First-principles data

compound  symmetry  method  cell volume per atom [A^3/atom]
Ti₅CN₄  #139  r2SCAN meta-GGA  9.6